First-principles data

PET-OMat-S (machine-learned potential) predicts that Sr2Cr3O3S2 in Pbam (remark: without LO-TO splitting) has a highest-frequency Γ mode without LO–TO splitting of 535 cm⁻¹.